First-principles data

| formula | method | remark | surface-diffusion hop rate per path, lowest-barrier direction, 25 °C [s⁻¹] | surface-diffusion hop rate per path, lowest-barrier direction, 100 °C [s⁻¹] | surface-diffusion hop rate per path, lowest-barrier direction, 250 °C [s⁻¹] | surface-diffusion hop rate per path, lowest-barrier direction, 400 °C [s⁻¹] |
|---|---|---|---|---|---|---|
| a single Cu adatom on Cu(100) with Ti in a quarter of its top layer | transition-state theory on PBEsol | not checked against measurements; the added element's arrangement is assumed | 35 | 6100 | 2.2e+06 | 5.8e+07 |
| a single W adatom on Ru(0001) under 1.5% of biaxial tension | transition-state theory on r2SCAN+rVV10 | not checked against measurements | 51 | 7100 | 2e+06 | 4.4e+07 |